DFT results

Calculations on BrFr2H (No. 166) with r²SCAN+rVV10 yield a conduction-band effective mass of 0.46 m0. With DFT (r2SCAN), we obtain for H2O6Se2Zn (No. 14) a magnitude of the H quadrupole coupling constant of 0.177 MHz, a highest ν_NQR(H) of 0.140 MHz, a principal EFG component Vzz at the Se site of -39.0 ×10²¹ V/m² and an EFG asymmetry parameter η at the Se site of 0.45.